According to r2SCAN, the (001) facet of Cr2MnFeAl2 [P4mm, No. 99] has a surface energy per unit area of 1.61 J/m².
According to r2SCAN, Mg5Zn2 [Ibam] has a mean atomic volume of 19.7 Å³ per atom.
At the r²SCAN+rVV10 level, FeGe8As7Te20 [Cm] (no spin) shows a ρ_calc of 6.41 g/cm³, a cohesive energy Ec of 3.01 eV per atom and a density of states at the Fermi level of 0.289 per eV per atom.
According to r2SCAN, the (110) facet of TiFeCoAl [F-43m, No. 216] (spin-restricted) has a surface energy per unit area of 2.98 J/m².
According to r2SCAN, TiCuIn [P63/mmc, No. 194] has a ρ_calc of 7.51 g/cm³, a decomposition energy (negative if stable) of 58 meV atom⁻¹, a cohesive energy Ec of 3.81 eV per atom and a density of states at the Fermi level of 0.71 per eV per atom.
According to the study of a defect (r²SCAN, along one configuration coordinate), In incorporated on the Mg sublattice (In_Mg) in pyrite-type MgF2 has a defect luminescence FWHM at 300 K of 0.92 eV and a Huang-Rhys factor of the defect of 39.7.
According to r2SCAN, DyZrPd6 [P4/mmm, No. 123] has a mean atomic volume of 16.5 Å³ per atom.
According to band alignment (HSE06, as a correction to r²SCAN+rVV10), the (010) facet of wurtzite-stannite Cu2CdGeS4 has a HSE06 limiting barrier height for carriers from InP of 0.07 eV, a VBO for holes coming from InP (HSE06, most stable face) of 0.23 eV and a HSE06 CBO vs. InP at the lowest-energy facet of 0.07 eV.
At the r²SCAN+rVV10 level, Zn3Al2Se6 [R3, No. 146] shows a ΔEf of -0.90 eV per atom.
According to LDA, the (112) facet of Ti2Ta3Mo4 [I4/mmm, No. 139] has a surface energy per unit area of 2.86 J/m².
According to r2SCAN, the (015) facet of VFe4 [Fmmm, No. 69] has a surface energy per unit area of 2.48 J/m².
According to r2SCAN, BaCuS3 [P21/c, No. 14] has a shear elastic modulus of 21 GPa and a modulus of elasticity of 54 GPa.
According to r2SCAN, the (11-2) facet of FeCo6 [C2/m, No. 12] has a vacuum work function of 4.88 eV.
According to r2SCAN, the neutral Ba vacancy (V_Ba) in BaAgAs [P63/mmc, No. 194] has a total magnetic moment change ΔM upon vacancy formation of 0.00 Bohr magnetons.
According to PBEsol, SrRh2Ga2 [Fddd, No. 70] has a ρ_calc of 7.23 g/cm³, a decomposition energy (negative if stable) of -12 meV atom⁻¹ and a density of states at the Fermi level of 0.05 per eV per atom.
According to r²SCAN+U, O1-NiO2 [P-3m1, No. 164] (spin-restricted) has a ΔEf of -0.69 eV per atom.